Simulation summary

- orthorhombic Al3 Co1 Cu1 Rh1 in Amm2, (010)-oriented surface, 4.1 Å thick layer: PET-OMat-S (machine-learned potential) surface energy per unit area 1.53 J/m2
- CaPd3Si2 in Imm2: HSE12 near-Fermi-level density of states (DOS, window half-width ≈ 0.4 eV) 0.259 states/eV per atom
- orthorhombic H6 Pt1 Sr2 in Cmce: DFT-r2SCAN computed VBM–CBM gap 1.50 eV
- cubic Co2 Rh1 in Fd-3m, neutral missing Co atom, Co-rich limit, 24-atom supercell: DFT-HSE06 (remark: doubtful: it includes the strain energy of another functional's geometry) defect formation energy 1.33 eV
- Ti3VC2N2 in Cm: HISS near-Fermi-level density of states (DOS, window half-width ≈ 0.2 eV) 0.271 states/eV per atom
- tetragonal Au1 Ba2 F2 Te2 in P-4m2, I substitutional on Te, on 1 of 8 sublattice sites: DFT-r2SCAN a-axis length 4.622 Å, cell length c 8.926 Å, mean distance between the dopant and its 2 nearest neighbours 3.400 Å, change in average atomic volume 1.913 %
- Ba2 S3 Y1, (10-10) thin film, thickness ≈ 14 Å, indices referred to the ordered cell, Sr substituted for the outermost Ba: DFT-PBEsol vacuum work function 3.05 eV
- trigonal Al4 Ga1 In3 P8 in P3m1, Ge substitutional on Al (site 2 of 4), on 1 of 12 sublattice sites: mBEEF (remark: doubtful: it includes the strain energy of another functional's geometry) energy of substitution 2.29 eV